Relaxed structures from a DFT study of interstitial O at the threading mixed (a+c) dislocation in AlN (P63mc)

They can include metastable forms and reference structures, such as a clean host or a free molecule. Learned potentials proposed many of the starting structures, and made any amorphous part.

The defect in the dipole's cell (Al336N336O, charge -2), relaxed in r2SCAN:
673
Lattice="18.421 -18.8895 1.8583 18.7425 18.8895 -2.6399 0 0 9.9566" pbc="T T T"
N 22.879 11.663 -1.537
N 16.684 11.778 -1.503
Al 27.482 7.24 -1.376
N 19.804 11.728 -1.419
Al 25.927 9.854 -1.252
N 21.574 14.39 -1.274
N 18.517 14.483 -1.259
Al 13.48 9.961 -1.208
Al 24.437 7.203 -1.067
Al 26.087 4.56 -1.027
Al 15.106 7.217 -1.021
Al 22.863 9.878 -0.993
Al 16.639 9.954 -0.974
Al 24.447 12.524 -1.009
N 20.432 17.129 -0.955
Al 18.255 7.234 -0.897
Al 21.364 7.214 -0.91
Al 19.766 9.922 -0.896
Al 15.155 12.693 -0.869
N 17.375 17.245 -0.926
Al 27.935 1.983 -0.811
Al 16.839 4.527 -0.808
Al 19.965 4.529 -0.775
Al 23.049 4.519 -0.839
Al 21.387 12.586 -0.819
Al 18.263 12.666 -0.805
Al 31.384 1.21 -0.7
Al 24.866 1.837 -0.68
Al 34.522 1.082 -0.629
Al 18.688 1.83 -0.584
Al 21.779 1.823 -0.609
Al 20.102 15.313 -0.568
Al 29.618 -0.604 -0.515
N 15.578 14.482 -0.55
Al 26.673 -0.834 -0.42
Al 17.134 15.441 -0.439
N 31.927 4.734 -0.218
Al 18.966 18.066 -0.244
Al 9.445 0.451 -0.064
Al 33.427 3.73 -0.056
Al 28.565 -3.543 -0.024
N 7.097 4.404 -0.017
Al 6.558 0.779 0.064
Al 3.503 0.879 0.077
Al 13.173 -3.677 0.247
N 8.825 7.071 0.28
Al 30.286 -6.162 0.379
Al 5.432 3.538 0.394
N 29.01 4.635 0.391
N 10.379 9.864 0.4
N 10.374 4.25 0.467
N 27.448 7.243 0.507
N 8.713 -4.669 0.646
Al 8.621 3.424 0.599
N 11.956 7.084 0.622
N 25.895 9.878 0.634
Al 11.756 -6.37 0.727
Al 7.187 6.195 0.691
N 13.489 9.898 0.708
N 7.16 -7.276 0.807
Al 30.602 3.837 0.758
N 24.421 7.207 0.822
N 26.074 4.548 0.855
Al 29.032 6.387 0.942
N 15.124 7.186 0.892
N 16.671 9.905 0.937
N 22.847 9.891 0.901
N 24.406 12.561 0.88
Al 10.244 -9.019 1.001
Al 10.265 -3.879 1.011
N 13.681 4.402 0.951
Al 10.358 6.106 1.021
N 18.274 7.209 1.009
N 21.368 7.208 0.988
N 19.771 9.921 1.007
N 15.119 12.501 1.025
N 27.944 1.938 1.083
N 16.86 4.498 1.101
N 19.983 4.51 1.127
N 23.058 4.507 1.055
Al 11.919 8.943 1.147
Al 27.469 8.999 1.068
N 21.366 12.609 1.081
N 18.262 12.665 1.112
Al 8.731 -6.418 1.218
N 5.822 -4.575 1.178
N 32.811 -1.305 1.231
N 31.389 1.466 1.201
N 24.88 1.816 1.22
Al 32.68 -3.169 1.277
N 34.553 1.179 1.278
N 12.505 1.607 1.328
N 15.61 1.765 1.31
N 18.707 1.807 1.319
N 21.798 1.805 1.292
Al 25.992 6.333 1.331
Al 13.471 11.731 1.299
N 20.07 15.351 1.338
N 29.607 -0.576 1.353
Al 27.659 3.73 1.411
Al 13.556 6.255 1.396
Al 15.065 9.028 1.424
Al 24.403 8.981 1.386
Al 15.414 14.424 1.448
N 17.081 15.517 1.445
N 7.804 -1.971 1.51
N 20.524 -0.901 1.524
N 23.609 -0.902 1.499
N 26.687 -0.858 1.478
Al 12.163 3.437 1.533
N 4.747 -1.829 1.618
N 11.324 -1.332 1.64
N 14.353 -0.991 1.639
N 17.439 -0.91 1.568
Al 24.636 3.626 1.647
Al 16.714 6.323 1.584
Al 19.841 6.318 1.632
Al 22.932 6.307 1.552
Al 18.215 9.016 1.575
Al 21.321 9.002 1.558
Al 16.685 11.696 1.603
Al 19.802 11.713 1.648
Al 22.896 11.657 1.55
N 22.333 -14.381 1.718
N 19.227 -14.309 1.745
Al 7.38 -3.75 1.741
N 22.323 -3.613 1.715
Al 34.432 -0.615 1.737
Al 15.327 3.588 1.709
N 18.946 18.125 1.652
N 19.232 -3.602 1.751
N 25.442 -3.599 1.755
Al 31.349 -0.412 1.847
N 9.42 0.482 1.798
Al 18.458 3.622 1.77
Al 21.561 3.615 1.751
N 33.404 3.831 1.817
Al 21.559 14.368 1.818
N 16.168 -14.239 1.917
N 20.935 -11.673 1.879
N 24.074 -11.743 1.922
N 22.538 -9.018 1.924
N 20.924 -6.308 1.868
N 24.04 -6.325 1.883
N 16.167 -3.624 1.871
N 28.638 -3.518 1.906
Al 23.385 0.916 1.928
Al 26.491 0.98 1.859
Al 29.54 1.339 1.896
Al 18.499 14.441 1.888
Al 18.848 -17.943 1.968
N 17.839 -11.622 1.995
N 19.425 -8.977 1.966
N 25.674 -9.049 2.023
N 17.835 -6.292 1.969
N 27.178 -6.293 2.016
Al 4.399 -3.637 1.992
N 6.571 0.82 1.954
Al 14.132 0.84 2.01
N 3.531 0.914 1.976
Al 17.203 0.907 1.988
Al 20.291 0.914 1.968
N 13.149 -3.754 2.113
Al 33.043 2.06 2.06
Al 20.407 17.101 2.126
Al 20.738 -15.28 2.229
N 16.342 -8.956 2.151
N 14.771 -6.329 2.201
Al 19.02 -1.791 2.205
Al 22.106 -1.795 2.169
Al 25.205 -1.77 2.164
Al 28.324 -1.666 2.155
Al 11.178 0.521 2.182
Al 17.388 17.227 2.204
Al 17.68 -15.215 2.323
N 14.778 -11.571 2.281
N 30.363 -6.191 2.316
Al 15.949 -1.814 2.287
Al 9.493 -1.493 2.345
Al 6.356 -1.015 2.291
N 5.457 3.575 2.3
Al 22.469 -12.613 2.428
Al 20.801 -4.499 2.368
Al 23.911 -4.501 2.368
Al 12.902 -1.964 2.404
Al 3.27 -0.907 2.353
Al 19.375 -12.56 2.469
Al 20.975 -9.893 2.514
Al 24.089 -9.938 2.539
N 13.261 -8.958 2.476
Al 19.395 -7.187 2.528
Al 22.49 -7.21 2.478
Al 17.734 -4.493 2.458
Al 27.072 -4.447 2.461
N 8.64 3.433 2.492
N 30.448 3.703 2.543
Al 17.895 -9.862 2.637
Al 25.62 -7.213 2.552
N 11.707 -6.336 2.605
N 7.209 6.21 2.599
Al 16.316 -12.512 2.673
N 11.726 -11.587 2.707
Al 27.224 -9.973 2.713
Al 16.339 -7.186 2.709
Al 14.714 -4.543 2.666
Al 8.199 1.592 2.656
Al 5.122 1.748 2.667
Al 2.049 1.828 2.68
Al 28.764 -7.159 2.753
Al 30.302 -4.345 2.833
N 10.142 -3.657 2.781
N 28.968 6.34 2.824
Al 14.838 -9.832 2.909
N 10.197 -8.992 2.882
Al 31.963 4.634 2.87
N 10.409 6.103 2.944
Al 13.288 -7.2 3.031
Al 7.097 4.367 3.046
N 27.42 8.971 2.952
Al 13.307 -12.453 3.093
N 8.681 -6.362 3.097
Al 11.699 -4.55 3.116
N 11.949 8.926 3.066
N 32.176 -3.353 3.171
N 25.935 6.299 3.219
N 13.476 11.744 3.206
Al 11.781 -9.851 3.297
N 27.553 3.646 3.283
N 13.583 6.234 3.307
Al 8.793 7.062 3.341
N 15.082 9.016 3.34
N 24.364 8.964 3.276
N 12.144 3.444 3.425
N 22.89 6.283 3.448
N 22.878 11.663 3.442
N 15.32 14.447 3.437
Al 10.254 -7.249 3.47
N 24.566 3.585 3.541
Al 29.144 4.573 3.525
N 16.711 6.304 3.49
N 19.816 6.301 3.534
N 18.21 9.016 3.482
N 21.302 8.993 3.455
Al 10.342 9.86 3.46
N 16.704 11.727 3.507
N 7.286 -3.663 3.607
N 34.384 -0.614 3.584
N 15.306 3.563 3.616
Al 10.412 4.282 3.552
Al 27.499 7.215 3.602
N 19.811 11.717 3.551
N 31.369 -0.442 3.68
N 18.424 3.595 3.674
N 21.512 3.584 3.651
Al 11.939 7.109 3.686
Al 25.933 9.847 3.727
N 21.554 14.391 3.714
Al 8.833 -4.629 3.763
N 23.327 0.877 3.829
N 26.421 0.927 3.764
N 29.481 1.23 3.763
Al 13.469 9.929 3.786
N 18.48 14.44 3.772
N 18.882 -17.891 3.87
Al 7.21 -7.263 3.904
N 4.343 -3.591 3.885
N 14.106 0.803 3.906
N 17.167 0.872 3.887
N 20.244 0.88 3.869
N 33.041 2.097 3.929
Al 24.443 7.201 3.913
Al 15.099 12.66 3.927
Al 13.657 4.453 4.012
Al 26.099 4.557 3.956
Al 15.106 7.211 3.956
Al 16.636 9.929 4.032
Al 22.865 9.877 3.987
Al 24.447 12.521 3.972
N 20.416 17.125 4.028
N 20.759 -15.244 4.131
N 18.976 -1.825 4.104
N 22.062 -1.829 4.07
N 25.165 -1.811 4.067
N 28.286 -1.725 4.057
Al 32.787 -1.456 4.057
N 11.16 0.55 4.057
Al 23.052 4.519 4.14
Al 18.256 7.226 4.087
Al 21.367 7.211 4.07
Al 19.769 9.915 4.084
N 17.36 17.235 4.082
N 17.691 -15.161 4.216
N 15.907 -1.854 4.183
N 9.437 -1.383 4.247
N 6.306 -0.959 4.193
Al 27.899 1.983 4.224
Al 16.839 4.525 4.171
Al 19.967 4.527 4.206
Al 18.27 12.625 4.192
Al 21.383 12.584 4.164
N 22.479 -12.59 4.329
Al 5.837 -4.599 4.277
N 20.763 -4.522 4.266
N 23.875 -4.529 4.271
N 12.883 -2.02 4.283
N 3.23 -0.858 4.252
Al 31.359 1.345 4.297
Al 24.858 1.838 4.299
Al 16.903 15.387 4.296
N 19.374 -12.531 4.363
N 20.964 -9.884 4.412
N 24.09 -9.937 4.445
N 19.364 -7.196 4.423
N 22.469 -7.221 4.381
N 17.687 -4.521 4.351
N 27.023 -4.492 4.367
Al 34.516 1.085 4.4
Al 12.506 1.679 4.398
Al 15.595 1.8 4.385
Al 18.687 1.828 4.394
Al 21.778 1.822 4.37
Al 20.057 15.312 4.427
N 17.871 -9.849 4.528
N 25.605 -7.238 4.462
N 14.65 -4.578 4.55
Al 29.668 -0.567 4.468
N 8.153 1.656 4.547
Al 17.408 -16.96 4.614
N 16.302 -12.476 4.558
N 27.235 -9.997 4.626
N 16.292 -7.198 4.597
Al 7.75 -2.046 4.611
Al 17.425 -0.885 4.645
Al 20.509 -0.882 4.601
Al 23.597 -0.882 4.577
Al 26.686 -0.828 4.551
N 5.089 1.796 4.566
N 2.018 1.876 4.579
N 28.745 -7.22 4.667
N 30.19 -4.449 4.691
Al 4.716 -1.862 4.698
Al 11.294 -1.213 4.738
Al 14.34 -0.947 4.716
N 31.859 4.702 4.731
Al 18.93 18.051 4.746
Al 22.35 -14.409 4.794
Al 19.26 -14.339 4.833
N 14.796 -9.837 4.795
Al 19.221 -3.585 4.831
Al 22.305 -3.596 4.789
Al 25.415 -3.583 4.818
N 13.229 -7.225 4.916
Al 20.917 -6.296 4.946
Al 9.447 0.451 4.914
Al 33.402 3.753 4.926
Al 16.217 -14.274 5.014
N 13.254 -12.468 4.966
Al 24.066 -11.754 4.992
Al 20.946 -11.685 4.959
Al 19.433 -8.976 5.048
Al 22.531 -9.015 4.999
Al 24.021 -6.313 4.956
N 11.612 -4.629 4.985
Al 16.166 -3.598 4.957
Al 28.556 -3.523 4.958
Al 6.563 0.78 5.043
N 7.097 4.402 4.961
Al 17.869 -11.637 5.082
Al 25.651 -9.048 5.09
Al 17.839 -6.282 5.053
Al 27.142 -6.286 5.086
Al 3.512 0.883 5.058
N 11.732 -9.873 5.179
Al 16.363 -8.961 5.242
Al 13.172 -3.679 5.226
Al 14.789 -6.313 5.296
Al 31.965 -3.697 5.275
N 8.821 7.063 5.256
Al 14.822 -11.607 5.383
N 10.195 -7.28 5.35
Al 30.251 -6.248 5.389
Al 5.433 3.538 5.373
N 10.376 4.251 5.447
N 29.053 4.559 5.387
N 10.361 9.842 5.371
N 27.456 7.222 5.478
Al 13.3 -8.979 5.571
N 8.71 -4.672 5.625
Al 8.622 3.424 5.578
N 11.959 7.091 5.602
N 25.896 9.871 5.611
Al 11.755 -6.372 5.706
Al 7.185 6.191 5.669
N 13.496 9.931 5.7
Al 11.785 -11.627 5.817
N 7.161 -7.281 5.786
N 26.098 4.523 5.839
N 24.428 7.199 5.801
N 32.795 -1.528 5.876
Al 30.626 3.686 5.875
N 13.682 4.406 5.929
Al 29.037 6.336 5.906
N 15.123 7.198 5.87
N 22.845 9.891 5.88
N 16.626 9.973 5.936
N 24.4 12.559 5.859
N 15.032 12.79 5.858
Al 10.248 -9.026 5.982
Al 10.262 -3.882 5.992
N 23.063 4.506 6.034
Al 10.359 6.108 6
N 18.263 7.231 5.991
N 21.367 7.211 5.967
Al 27.47 8.982 6.041
N 19.763 9.93 5.985
N 31.24 1.844 6.07
N 27.981 1.857 6.116
N 16.86 4.503 6.079
N 19.982 4.516 6.107
Al 11.919 8.957 6.129
N 21.35 12.609 6.062
N 18.239 12.655 6.09
Al 8.732 -6.421 6.198
N 5.816 -4.576 6.159
N 24.884 1.808 6.2
Al 13.45 11.808 6.245
Al 14.829 14.756 6.165
N 16.784 15.402 6.221
N 34.481 1.132 6.291
N 12.505 1.609 6.306
N 15.61 1.767 6.289
N 18.707 1.809 6.297
N 21.798 1.805 6.271
Al 26.002 6.317 6.308
N 19.987 15.348 6.319
N 29.731 -0.756 6.351
Al 27.689 3.673 6.402
Al 13.556 6.26 6.375
Al 15.054 9.042 6.414
Al 24.403 8.978 6.363
N 17.371 -16.927 6.51
N 7.801 -1.973 6.49
N 17.438 -0.91 6.546
N 20.523 -0.9 6.502
N 23.606 -0.903 6.477
N 26.684 -0.871 6.45
Al 12.163 3.439 6.511
Al 22.933 6.307 6.529
Al 21.313 9.006 6.536
Al 22.886 11.66 6.529
Al 16.59 11.835 6.545
N 4.741 -1.831 6.599
N 11.323 -1.332 6.62
N 14.353 -0.991 6.618
Al 34.266 -0.724 6.636
Al 24.643 3.619 6.624
Al 16.711 6.33 6.563
Al 19.836 6.328 6.609
Al 18.192 9.053 6.55
Al 19.78 11.723 6.637
N 18.886 18.09 6.637
N 22.334 -14.38 6.697
N 19.225 -14.306 6.727
Al 7.374 -3.751 6.721
N 19.228 -3.602 6.729
N 22.313 -3.614 6.691
N 25.412 -3.609 6.723
Al 15.327 3.59 6.687
Al 18.458 3.625 6.748
Al 21.562 3.617 6.729
N 20.92 -6.308 6.847
N 16.165 -3.624 6.849
N 28.515 -3.551 6.841
N 9.418 0.481 6.776
Al 26.491 0.958 6.848
Al 29.657 1.117 6.838
N 33.387 3.848 6.806
Al 21.509 14.373 6.789
Al 18.333 14.451 6.777
N 16.161 -14.231 6.898
N 20.933 -11.674 6.858
N 24.072 -11.746 6.9
N 19.422 -8.977 6.944
N 22.534 -9.02 6.902
N 17.832 -6.293 6.947
N 24.03 -6.33 6.862
N 6.569 0.819 6.933
Al 20.29 0.915 6.947
Al 23.385 0.915 6.907
Al 18.867 -17.929 6.96
N 17.836 -11.621 6.973
N 25.666 -9.058 7
N 27.152 -6.313 6.997
Al 4.385 -3.638 6.974
Al 31.326 -1.571 7
Al 14.132 0.841 6.988
N 3.524 0.911 6.956
Al 17.203 0.908 6.966
Al 32.949 2.064 7.004
N 16.337 -8.96 7.13
N 13.146 -3.754 7.092
N 31.603 -3.517 7.099
Al 22.102 -1.796 7.147
Al 25.195 -1.78 7.14
Al 28.282 -1.711 7.124
Al 20.37 17.095 7.099
Al 17.29 17.153 7.104
Al 20.739 -15.276 7.21
N 14.768 -6.331 7.18
Al 19.018 -1.791 7.183
Al 11.177 0.522 7.161
Al 17.673 -15.209 7.305
N 14.765 -11.582 7.264
N 30.276 -6.291 7.272
Al 20.795 -4.499 7.346
Al 23.892 -4.506 7.347
Al 15.948 -1.814 7.265
Al 9.491 -1.492 7.323
Al 6.351 -1.017 7.271
Al 3.256 -0.911 7.332
N 5.455 3.573 7.279
Al 19.372 -12.558 7.448
Al 22.468 -12.614 7.406
Al 17.731 -4.493 7.436
Al 12.902 -1.964 7.383
Al 20.972 -9.894 7.493
Al 24.084 -9.942 7.518
N 13.255 -8.962 7.454
Al 19.392 -7.188 7.507
Al 22.483 -7.213 7.458
Al 25.603 -7.227 7.535
Al 27.01 -4.467 7.453
N 8.639 3.432 7.471
Al 17.892 -9.861 7.615
N 11.703 -6.337 7.584
Al 14.712 -4.543 7.644
Al 8.197 1.591 7.635
Al 5.117 1.746 7.646
N 7.209 6.208 7.577
Al 16.313 -12.508 7.655
N 11.717 -11.594 7.691
Al 27.216 -9.988 7.693
Al 16.336 -7.188 7.687
Al 30.129 -4.425 7.718
Al 2.037 1.823 7.659
N 30.443 3.843 7.662
N 8.815 8.887 7.75
Al 28.727 -7.204 7.765
N 10.138 -3.658 7.761
N 28.941 6.391 7.787
Al 14.831 -9.838 7.887
N 10.195 -8.996 7.861
Al 31.977 4.699 7.875
N 10.411 6.105 7.922
N 27.411 8.986 7.927
Al 13.285 -7.202 8.01
Al 7.096 4.366 8.025
N 11.957 8.935 8.043
Al 13.287 -12.488 8.062
N 8.677 -6.364 8.076
Al 11.697 -4.551 8.096
N 25.931 6.302 8.198
N 13.537 11.802 8.176
Al 11.777 -9.859 8.279
N 27.545 3.649 8.265
N 13.586 6.236 8.285
Al 8.793 7.061 8.321
N 15.084 9.024 8.323
N 24.362 8.966 8.254
Al 10.251 -7.252 8.449
N 12.145 3.445 8.403
N 22.887 6.283 8.425
N 21.298 8.996 8.433
Al 10.347 9.858 8.445
N 24.562 3.583 8.517
Al 10.413 4.283 8.529
Al 29.083 4.654 8.494
N 16.71 6.308 8.469
N 19.814 6.305 8.51
N 18.209 9.029 8.451
N 7.275 -3.665 8.587
N 34.305 -0.636 8.551
N 15.307 3.565 8.593
N 21.51 3.585 8.628
Al 8.825 -4.63 8.742
N 31.359 -0.657 8.682
N 26.433 0.921 8.746
N 29.539 1.182 8.724
N 18.424 3.596 8.652
Al 11.943 7.114 8.662
N 20.244 0.881 8.847
N 23.331 0.878 8.808
N 18.865 -17.902 8.859
Al 7.206 -7.267 8.882
N 4.314 -3.594 8.865
N 14.105 0.804 8.883
N 17.167 0.873 8.865
N 33.001 2.064 8.896
N 22.058 -1.828 9.048
N 25.153 -1.812 9.043
N 28.249 -1.75 9.028
N 11.158 0.552 9.035
Al 13.658 4.455 8.99
N 20.755 -15.248 9.111
N 18.975 -1.824 9.082
N 17.678 -15.175 9.194
N 20.761 -4.522 9.245
N 15.907 -1.852 9.161
N 9.433 -1.383 9.224
N 6.296 -0.961 9.172
N 3.205 -0.863 9.23
N 22.478 -12.591 9.307
N 19.373 -12.536 9.342
Al 5.819 -4.598 9.254
N 17.687 -4.519 9.329
N 23.864 -4.529 9.253
N 12.883 -2.018 9.261
Al 32.833 -1.409 9.345
N 20.964 -9.886 9.391
N 24.09 -9.939 9.424
N 19.365 -7.195 9.401
N 22.469 -7.222 9.36
N 25.606 -7.241 9.445
N 26.985 -4.49 9.364
O 32.725 -3.162 9.426
Al 12.506 1.68 9.376
Al 15.595 1.801 9.363
N 16.305 -12.474 9.539
N 17.873 -9.849 9.506
N 14.651 -4.575 9.527
N 8.149 1.655 9.525
N 5.083 1.794 9.543
Al 17.366 -16.984 9.578
N 16.295 -7.194 9.574
N 30.046 -4.509 9.561
Al 7.744 -2.045 9.588
Al 17.425 -0.884 9.624
Al 20.507 -0.881 9.58
Al 23.592 -0.881 9.555
N 2.006 1.867 9.556
N 28.75 -7.243 9.676
Al 4.7 -1.863 9.674
Al 11.292 -1.212 9.715
Al 14.34 -0.946 9.694
Al 22.347 -14.411 9.772
Al 19.251 -14.346 9.808
N 14.8 -9.823 9.77
Al 19.22 -3.584 9.809
Al 22.301 -3.595 9.769
Al 25.401 -3.58 9.805
N 13.261 -12.43 9.938
Al 20.945 -11.688 9.937
N 13.231 -7.22 9.893
Al 20.918 -6.296 9.925
Al 24.024 -6.313 9.935
Al 16.167 -3.597 9.935
Al 16.213 -14.275 9.989
Al 24.066 -11.755 9.971
Al 19.435 -8.975 10.027
Al 22.532 -9.016 9.978
Al 17.841 -6.279 10.031
N 11.615 -4.627 9.963
Al 17.872 -11.636 10.061
Al 25.655 -9.049 10.07
Al 27.155 -6.282 10.062
N 11.731 -9.857 10.159
Al 16.368 -8.955 10.219
N 10.194 -7.273 10.329
Al 14.791 -6.31 10.274
Al 14.83 -11.589 10.353
Al 13.302 -8.973 10.548
Al 11.777 -11.612 10.782
N 17.366 -16.928 11.47
